DFT results

formula & space group & method & remark & result \\
\hline
TaNi2Pt8 & C2/m & DFT-r2SCAN & - & electrons per atom (filled shells, Ta 5d) 3.8; band centre from the Fermi level (filled shells, Ta 5d) -3.99 eV; electrons per atom (filled shells, Ni 3d) 8.7; band centre from the Fermi level (filled shells, Ni 3d) -2.02 eV; electrons per atom (filled shells, Pt 5d) 9.0; band centre from the Fermi level (filled shells, Pt 5d) -3.68 eV \\
tetragonal VTe$_4$ & P4/mcc & r2SCAN+rVV10 & - & hole mass (in the ab plane) 0.31 m_e; hole mass (along c) 14 m_e \\
Ba5Sr & Cmmm & DFT-r2SCAN & - & resistivity times mean free path along worst axis 89.7 ×10⁻¹⁶ Ω m²; spin polarisation of current -1 % \\
NaAg2AlF6 & R-3 & r2SCAN shifted to the HSE06 gap & - & onset of direct absorption at 1 per μm 5.09 eV; calculated onset above band gap 0.63 eV; onset of direct absorption at 10 per μm 7.34 eV; direct absorption at 589 nm 0.00 per μm; efficiency of an ideal solar cell 0.5 μm thick by direct absorption 0.0 % \\
monoclinic Nb$_6$Ru$_5$Ir & Cm & DFT-r2SCAN & - & resistivity times mean free path along worst axis 27.2 ×10⁻¹⁶ Ω m² \\
monoclinic Rb$_3$AcU$_2$Te$_6$ & C2/m & r2SCAN+rVV10 & - & electron mass (along b) 0.38 m_e; electron mass (at 2° from a) 0.40 m_e; electron mass (at 2° from the normal to the ab plane) 0.68 m_e \\
La4RuSn3 & Pmm2 & DFT-r2SCAN & - & elastic constant (C44) 25.8 GPa; elastic constant (C55) 21.9 GPa; elastic constant (C66) 41.6 GPa \\
In3UI7 & P1 & r2SCAN+U & - & other spins edge below the valence band top 0.01 eV; other spins edge above the conduction band bottom 1.22 eV \\
KTlWF6 & P-31c & r2SCAN+U & - & hole mass (in the ab plane) 6.5 m_e; hole mass (along c) 4.8 m_e \\
monoclinic La$_6$Sn$_2$SbTe$_3$ & C2/m & r2SCAN+rVV10 & - & electrons per atom (filled shells, Te 5s) 1.6; band centre from the Fermi level (filled shells, Te 5s) -11.82 eV; electrons per atom (filled shells, Te 5p) 4.5; band centre from the Fermi level (filled shells, Te 5p) -3.57 eV \\
orthorhombic TbCrB$_4$ & Pbam & DFT-r2SCAN & - & volume 9.9 Å³ per atom \\
orthorhombic LaHfNi$_{10}$ & Pmmm & DFT-r2SCAN & - & quadrupole coupling size (Hf) 2004 MHz; highest NQR line (Hf) 428 MHz \\
orthorhombic Mg$_5$Pd$_6$Sn & Cmmm & DFT-r2SCAN & - & elastic constant (C44) 62.8 GPa; elastic constant (C55) 62.6 GPa; elastic constant (C66) 6.5 GPa \\
monoclinic Cs$_3$KAu$_2$Bi$_2$ & Pm & r2SCAN+rVV10 & - & distance to the next valence band 0.49 eV \\
RbPuV2O8 & C2/m & r2SCAN+U & - & magnetisation 0.16 T \\
tetragonal Sc$_2$MgPd$_4$Ga & P4/mmm & DFT-r2SCAN & - & shear modulus 34.4 GPa; Young's modulus 94.6 GPa; Poisson ratio 0.37; density 7.73 g/cm³; hydrostatic bulk modulus 125 GPa; universal anisotropy index 1.3 \\
orthorhombic ScMn$_2$B$_4$ & Immm & DFT-r2SCAN & - & reflectance (450 nm) 49 %; reflectance (550 nm) 51 %; reflectance (633 nm) 56 %; reflectance (650 nm) 57 % \\
CaS2O7 & P-1 & DFT-HSE06 & - & calculated least direct gap 7.70 eV; calculated band gap with spin-orbit coupling 7.68 eV \\
cubic Cr$_6$AlGe & Pm$\bar{3}$ & DFT-r2SCAN & - & colour CIELAB (L*) 78; colour CIELAB (a*) 1; colour CIELAB (b*) 0.00; colour CIELAB (C*) 1 \\
hexagonal Tb$_2$NiAs$_2$ & P6$_3$/mmc & DFT-r2SCAN & - & permittivity at 633 nm (ε1) 8.0; permittivity at 633 nm (ε2) 10 \\
cubic Ba$_2$Ca$_6$Ir & Fm$\bar{3}$m & DFT-r2SCAN & - & magnetisation 0.036 T; spin polarisation at Fermi level -17 % \\
monoclinic Cu$_3$(SeO$_3$)$_2$Br$_2$ & C2/m & r2SCAN+U+rVV10 & - & net moment 0.00 μB per atom \\
tetragonal Ir$_2$TiSn & I4/mmm & DFT-r2SCAN & - & interband ε2 (3 eV) 32; interband ε2 (5 eV) 11 \\
tetragonal Ti$_5$Mn$_4$Pt & P4/mmm & DFT-r2SCAN & - & volume 13.9 Å³ per atom \\
hexagonal TmAgSi & P$\bar{6}$2m & DFT-r2SCAN & - & states at the Fermi level 0.13 per eV per atom \\
orthorhombic Pd$_2$Cu$_3$Au & Cmmm & DFT-r2SCAN & metallic, and in good metals electrons carry most of the heat & bulk over shear modulus 3.57; longitudinal sound speed 4.36 km/s; transverse sound speed 1.97 km/s; mean sound speed 2.22 km/s; Debye temperature 277 K; minimum lattice thermal conductivity 0.81 W/(m K) \\
Cs2Tl2Te2Se & C2/m & r2SCAN+rVV10 & - & states at the Fermi level 0.078 per eV per atom \\
orthorhombic CuScSnSeS$_2$ & Cmcm & DFT-r2SCAN & - & hole mass (along b) 0.73 m_e; hole mass (along a) 0.78 m_e; hole mass (along c) 4.0 m_e \\
tetragonal Ca$_2$CuZn$_7$ & P$\bar{4}$m2 & DFT-r2SCAN & - & plasma frequency 6.72 eV; rms Fermi velocity 8.16 ×10⁵ m/s; resistivity times mean free path 9.45 ×10⁻¹⁶ Ω m²; lowest plasma frequency 5.70 eV; highest plasma frequency 7.17 eV; resistivity times mean free path along best axis 8.08 ×10⁻¹⁶ Ω m² \\
cubic CaLa$_3$Fe & Pm$\bar{3}$m & DFT-r2SCAN & - & log moment slope with log volume 2.59; hydrostatic bulk modulus 24.4 GPa \\
cubic La$_6$MgTe$_8$ & Fm$\bar{3}$m & r2SCAN+rVV10 & - & mean Bader basin volume (Mg) 7.3 Å³; mean Bader basin volume (La) 24.4 Å³; mean Bader basin volume (Te) 46.6 Å³ \\
trigonal CsAgTiCl$_6$ & P312 & r2SCAN+rVV10 & - & band centre from the valence band top (filled shells, Cl 3p) -2.63 eV \\